At the PBEsol ΔSCF on r²SCAN+rVV10 geometries level, a surface Ga atom (bonded to 3 O, and to N of the adsorbate; level with the adsorbate-free surface's top heavy atom) beside the adsorbed product of the step NH3 → NH2* + H* (NH3 dissociates at a bond to H) on bare β-Ga2O3(010) (coverage 0.73 per nm²) (remark: its lab check passed, but had no case like this; the surface is metastable, as it has a lower form; its calibration, in a metal, may not carry over; the product may have lower forms) shows a Ga 2p3/2 core-level binding energy (CLBE, from the surface's pre-adsorption vacuum level, aligned to one measured peak) of 1122.88 eV.